Simulation summary

Q: What does r2SCAN give for Zr3Rh4 in R-3, no. 148?
A: The phonon free energy Fph(50 K) is 25 meV per atom, the phonon free energy Fph(100 K) is 20 meV per atom, the phonon free energy Fph(200 K) is -2 meV per atom, the phonon free energy Fph(298 K) is -36 meV per atom, the phonon free energy Fph(600 K) is -182 meV per atom and the phonon free energy Fph(1000 K) is -437 meV per atom.